crystal & case & theory & remark & lower bound on the uptake rate on W(110) relative to that on Si3N4 at 250 °C, as log10 & lower bound on the uptake rate on W(110) relative to that on Si3N4 at 400 °C, as log10 & lower bound on the uptake rate on W(110) relative to that on Si3N4 at 550 °C, as log10 & upper limit of log10(R_W(110)/R_Si3N4) for uptake at 250 °C & upper limit of log10(R_W(110)/R_Si3N4) for uptake at 400 °C & upper limit of log10(R_W(110)/R_Si3N4) for uptake at 550 °C \\
\hline
bare W(110) against amorphous Si3N4 having 4.3 NH2 and 4.3 NH sites per nm² & initial uptake of WCl5 after the inhibitor acetylacetone (enol) (100 Pa; a full layer wherever it stays), precursor at 10 Pa & transition-state theory on r2SCAN+rVV10 (no better than guessing on published processes) & this method missed its lab check on sticking probabilities; first steps on ideal surfaces, not a film's selectivity; one patch of a glass that a learned potential made; the limits are for a further step that takes 1 s or no time; the slab has a lower form; this approach missed its lab check on selectivity; uptake on W(110) is rough & -9.6 & -11.4 & 9.0 & -3.9 & -4.0 & 19.5 \\